DFT results

According to r2SCAN, an O atom (of a hydroxyl; neighbours In at 2.23 Å (which has 6 O), In at 2.38 Å (5 O), In at 2.59 Å (5 O); H at 0.986 Å; 0.99 Å from the defect) at interstitial H (charge -1; as a hydroxyl; nearest metals In at 2.5 Å, In at 2.6 Å, In at 2.8 Å, In at 2.9 Å and In at 3.0 Å) in amorphous In2O3 (a-In2O3) (remark: not checked against measurements; a learned potential made the glass; it may ionize in a larger cell; metals trap two of the electrons, and in HSE06 such forms are almost never as stable as charge +1; includes a lasting rearrangement of the glass; without the cell's charged background, about 0.2 eV higher per unit of positive charge; with the core hole its sign may differ) has an initial-state O 1s binding-energy shift (relative to its element's mean in the defect-free film) of 0.32 eV and an initial-state O 1s binding-energy shift (relative to the same atom without the defect) of 0.78 eV.
According to r2SCAN, an O atom (bonded to 3 In and 1 Zn; 2.78 Å from the defect) at interstitial H (charge -1; as H on metal; nearest metals Ga at 1.7 Å, In at 1.9 Å, Ga at 2.8 Å, Ga at 3.0 Å and Ga at 3.0 Å) in amorphous In-Ga-Zn oxide (In:Ga:Zn = 2:3:1) (remark: not checked against measurements; a learned potential made the glass; usually not the lowest form at this charge; without the cell's charged background, about 0.2 eV higher per unit of positive charge; with the core hole its sign may differ) has an initial-state O 1s binding-energy shift (relative to its element's mean in the defect-free film) of -0.38 eV and an initial-state O 1s binding-energy shift (relative to the same atom without the defect) of -0.12 eV.
At the r2SCAN level, an O atom (bonded to 2 Ga and 1 Zn; 2.74 Å from the defect) at an O vacancy (charge +2; the missing O was bonded to 2 Ga and 1 Zn; nearest metals Ga at 1.6 Å, Ga at 2.4 Å, Zn at 2.8 Å, Ga at 3.4 Å and Ga at 3.6 Å) in amorphous Ga-Zn-O with Ga:Zn = 5:1 (remark: not checked against measurements; a learned potential made the glass; without the cell's charged background, about 0.2 eV higher per unit of positive charge; with the core hole its sign may differ) shows an initial-state O 1s binding-energy shift (relative to its element's mean in the defect-free film) of -0.16 eV and an initial-state O 1s binding-energy shift (relative to the same atom without the defect) of 0.24 eV.
According to r2SCAN, an O atom (bonded to 1 Ga and 2 Zn; 3.09 Å from the defect) at an O vacancy holding two H (charge +2; as one H on metal and a hydroxyl; the missing O was bonded to 4 Zn; nearest metals Zn at 1.9 Å, Zn at 2.0 Å, Zn at 2.4 Å, Zn at 2.7 Å and Zn at 3.5 Å) in amorphous Ga-Zn-O with Ga:Zn = 1:5 (remark: not checked against measurements; a learned potential made the glass; without the cell's charged background, about 0.2 eV higher per unit of positive charge; with the core hole its sign may differ) has an initial-state O 1s binding-energy shift (relative to its element's mean in the defect-free film) of -0.11 eV and an initial-state O 1s binding-energy shift (relative to the same atom without the defect) of 0.16 eV.
According to r2SCAN, an O atom (bonded to 1 In, 1 Ga and 1 Zn; 3.38 Å from the defect) at interstitial H (charge -1; as a hydroxyl; nearest metals In at 2.4 Å, In at 2.6 Å, Zn at 2.6 Å, Zn at 2.8 Å and Ga at 2.9 Å) in amorphous InGaZnO4 cooled from the melt at 270 K/ps (remark: not checked against measurements; a learned potential made the glass; it may ionize in a larger cell; metals trap two of the electrons, and in HSE06 such forms are almost never as stable as charge +1; includes a lasting rearrangement of the glass; without the cell's charged background, about 0.2 eV higher per unit of positive charge; with the core hole its sign may differ) has an initial-state O 1s binding-energy shift (relative to its element's mean in the defect-free film) of -0.18 eV and an initial-state O 1s binding-energy shift (relative to the same atom without the defect) of 0.30 eV.
At the r2SCAN level, an O atom (bonded to 3 In; 3.13 Å from the defect) at an O vacancy with one H 3.1 Å away (charge -1; as H on metal; the missing O was bonded to 3 In; the metals nearest to the vacant site are In at 1.5 Å, In at 2.1 Å, In at 2.4 Å, Zn at 2.4 Å and In at 3.6 Å) in amorphous In-Zn-O with In:Zn = 2:1 (remark: not checked against measurements; a learned potential made the glass; it may ionize in a larger cell; metals trap two of the electrons, and in HSE06 such forms are almost never as stable as charge +1; includes a lasting rearrangement of the glass; without the cell's charged background, about 0.2 eV higher per unit of positive charge; with the core hole its sign may differ) shows an initial-state O 1s binding-energy shift (relative to its element's mean in the defect-free film) of -0.03 eV and an initial-state O 1s binding-energy shift (relative to the same atom without the defect) of 0.37 eV.
At the r2SCAN level, an O atom (bonded to 3 Ga; 2.84 Å from the defect) at an O vacancy holding one H (charge +1; as H on metal; the missing O was bonded to 1 In and 2 Ga; nearest metals Ga at 1.9 Å, Ga at 2.1 Å, In at 2.2 Å, Ga at 3.6 Å and Ga at 3.6 Å) in amorphous In-Ga oxide (In:Ga = 1:5) (remark: not checked against measurements; a learned potential made the glass; without the cell's charged background, about 0.2 eV higher per unit of positive charge; with the core hole its sign may differ) shows an initial-state O 1s binding-energy shift (relative to its element's mean in the defect-free film) of 0.32 eV and an initial-state O 1s binding-energy shift (relative to the same atom without the defect) of 0.12 eV.
According to r2SCAN, an O atom (bonded to 1 In and 3 Zn; 2.91 Å from the defect) at interstitial H (charge -1; as H on metal; nearest metals Zn at 1.6 Å, Zn at 1.6 Å, In at 2.9 Å, In at 2.9 Å and In at 3.2 Å) in amorphous In-Zn-O with In:Zn = 1:1 (remark: not checked against measurements; a learned potential made the glass; usually not the lowest form at this charge; includes a lasting rearrangement of the glass; without the cell's charged background, about 0.2 eV higher per unit of positive charge; with the core hole its sign may differ) has an initial-state O 1s binding-energy shift (relative to its element's mean in the defect-free film) of 0.06 eV and an initial-state O 1s binding-energy shift (relative to the same atom without the defect) of -0.04 eV.
At the r2SCAN level, an O atom (bonded to 2 In, 1 Ga and 1 Zn; to 1 In, 1 Ga and 1 Zn without the defect; 2.83 Å from the defect) at an O vacancy holding one H (charge -1; as H on metal; the missing O was bonded to 2 In and 2 Zn; nearest metals Zn at 1.7 Å, In at 2.2 Å, Zn at 2.3 Å, In at 2.6 Å and Zn at 3.7 Å) in amorphous In-Ga-Zn-O (In:Ga:Zn = 3:1:1) (remark: not checked against measurements; a learned potential made the glass; it may ionize in a larger cell; metals trap two of the electrons, and in HSE06 such forms are almost never as stable as charge +1; without the cell's charged background, about 0.2 eV higher per unit of positive charge; with the core hole its sign may differ) shows an initial-state O 1s binding-energy shift (relative to its element's mean in the defect-free film) of 0.60 eV and an initial-state O 1s binding-energy shift (relative to the same atom without the defect) of 0.60 eV.
According to r2SCAN, an O atom (bonded to 3 Ga; to 3 Ga and 1 Zn without the defect; 3.50 Å from the defect) at an O vacancy (charge +2; the missing O was bonded to 3 Ga; nearest metals Ga at 2.5 Å, Ga at 3.3 Å, Zn at 3.3 Å, Zn at 3.4 Å and Ga at 3.5 Å) in amorphous Ga-Zn-O with Ga:Zn = 2:1 (remark: not checked against measurements; a learned potential made the glass; includes a lasting rearrangement of the glass; without the cell's charged background, about 0.2 eV higher per unit of positive charge; with the core hole its sign may differ) has an initial-state O 1s binding-energy shift (relative to its element's mean in the defect-free film) of -0.71 eV and an initial-state O 1s binding-energy shift (relative to the same atom without the defect) of -0.21 eV.
At the r2SCAN level, an O atom (bonded to 3 Ga; 3.41 Å from the defect) at an O vacancy holding one H (charge +1; as H on metal; the missing O was bonded to 2 Ga and 1 Zn; nearest metals Zn at 1.6 Å, Ga at 1.7 Å, Ga at 3.1 Å, Ga at 3.1 Å and Ga at 3.3 Å) in amorphous In-Ga-Zn-O (In:Ga:Zn = 1:4:1) (remark: not checked against measurements; a learned potential made the glass; without the cell's charged background, about 0.2 eV higher per unit of positive charge; with the core hole its sign may differ) shows an initial-state O 1s binding-energy shift (relative to its element's mean in the defect-free film) of 0.72 eV and an initial-state O 1s binding-energy shift (relative to the same atom without the defect) of -0.17 eV.
According to r2SCAN, an O atom (bonded to 1 In and 2 Ga; to 2 In and 2 Ga without the defect; 2.78 Å from the defect) at an O vacancy with one H 3.3 Å away (charge -1; as H on metal; the missing O was bonded to 1 In and 2 Ga; the metals nearest to the vacant site are In at 1.5 Å, Ga at 1.7 Å, Ga at 2.7 Å, Ga at 3.5 Å and In at 3.7 Å) in amorphous In-Ga oxide (In:Ga = 1:1) (remark: not checked against measurements; a learned potential made the glass; metals trap two of the electrons, and in HSE06 such forms are almost never as stable as charge +1; without the cell's charged background, about 0.2 eV higher per unit of positive charge; with the core hole its sign may differ) has an initial-state O 1s binding-energy shift (relative to its element's mean in the defect-free film) of 0.14 eV and an initial-state O 1s binding-energy shift (relative to the same atom without the defect) of 0.22 eV.
At the r2SCAN level, an O atom (bonded to 2 In, 1 Ga and 1 Zn; 2.91 Å from the defect) at an O vacancy holding one H (charge +1; as H on metal; the missing O was bonded to 2 In and 1 Ga; nearest metals Ga at 1.7 Å, In at 2.4 Å, In at 2.6 Å, In at 3.3 Å and In at 3.6 Å) in amorphous In-Ga-Zn oxide (In:Ga:Zn = 4:1:1) (remark: not checked against measurements; a learned potential made the glass; without the cell's charged background, about 0.2 eV higher per unit of positive charge; with the core hole its sign may differ) shows an initial-state O 1s binding-energy shift (relative to its element's mean in the defect-free film) of 0.09 eV and an initial-state O 1s binding-energy shift (relative to the same atom without the defect) of 0.02 eV.
According to r2SCAN, an O atom (bonded to 2 In and 1 Zn; to 3 In and 1 Zn without the defect; 3.14 Å from the defect) at interstitial H (charge -1; as a hydroxyl; nearest metals In at 2.4 Å, Zn at 2.5 Å, In at 2.7 Å, In at 2.9 Å and In at 2.9 Å) in amorphous In-Zn-O with In:Zn = 5:1 (remark: not checked against measurements; a learned potential made the glass; it may ionize in a larger cell; metals trap two of the electrons, and in HSE06 such forms are almost never as stable as charge +1; without the cell's charged background, about 0.2 eV higher per unit of positive charge; with the core hole its sign may differ) has an initial-state O 1s binding-energy shift (relative to its element's mean in the defect-free film) of -0.16 eV and an initial-state O 1s binding-energy shift (relative to the same atom without the defect) of -0.05 eV.
At the r2SCAN level, an O atom (neighbours Ga at 1.84 Å (which has 4 O), Zn at 2.03 Å (4 O), In at 2.17 Å (6 O), In at 2.20 Å (6 O)) in amorphous In-Ga-Zn-O (In:Ga:Zn = 2:1:3) (undefected host, quenched structure no. 3) (remark: not checked against measurements; a learned potential made the glass) shows an initial-state O 1s binding-energy shift (relative to its element's mean in the defect-free film) of -0.01 eV.
According to r2SCAN, an O atom (neighbours Ga at 1.87 Å (which has 4 O), Ga at 1.89 Å (4 O), Zn at 2.10 Å (4 O); 2.52 Å from the defect) at an O vacancy with one H 3.9 Å away (charge -1; as H on metal; the missing O was bonded to 2 Ga and 1 Zn; the metals nearest to the vacant site are Zn at 1.2 Å, Ga at 1.8 Å, Ga at 2.2 Å, Zn at 3.1 Å and Zn at 3.6 Å) in amorphous In-Ga-Zn-O (In:Ga:Zn = 1:3:2) (remark: not checked against measurements; a learned potential made the glass; metals trap two of the electrons, and in HSE06 such forms are almost never as stable as charge +1; includes a lasting rearrangement of the glass; without the cell's charged background, about 0.2 eV higher per unit of positive charge; with the core hole its sign may differ) has an initial-state O 1s binding-energy shift (relative to its element's mean in the defect-free film) of 0.16 eV and an initial-state O 1s binding-energy shift (relative to the same atom without the defect) of 0.96 eV.